Benchmark for V3Ni (Pm-3n)

Lattice constant a
- calculated, r2SCAN meta-GGA: 4.641 Å
- calculated, GGA-PBEsol: 4.61 Å
- calculated, GGA-PBE: 4.668 Å
- experiment: 4.71 Å (A15)

Band gap
- calculated, GGA-PBEsol: 0.00 eV
- calculated, DFT-LDA: 0.00 eV
- calculated, optB86b-vdW: 0.00 eV
- calculated, GGA-PBE: 0.00 eV
- calculated, r²SCAN+rVV10: 0.00 eV
- calculated, TPSS: 0.00 eV
- calculated, vdW-DF2: 0.00 eV
- calculated, SOGGA: 0.00 eV
- calculated, r2SCAN meta-GGA: 0.00 eV
- calculated, BLYP: 0.00 eV
- calculated, SG4: 0.00 eV
- calculated, HSE06 hybrid DFT: 0.00 eV
- calculated, PBEsol+DMFT: 0.00 eV
- calculated, OFR2: 0.00 eV
- experiment: 0 eV (A15, a metal, no gap)